DFT results

PbSi4C5 (space group I-4, No. 82)
functional: HLE17
remark: doubtful
electron effective mass: 0.38 electron masses

Ba2IrH5 (space group I4mm)
functional: SOGGA
elastic Debye temperature: 227.1 K